First-principles data

* ordered In$_{0.5}$Ga$_{0.5}$P (P3m1, no. 156), -1.5% isotropic strain within the (0001) plane: r2SCAN theoretical band gap 1.20 eV [experiment: unstrained In0.5Ga0.5P (alloy, F-43m): band gap = 1.9 eV (298 K, direct, random alloy (disordered Ga/In))]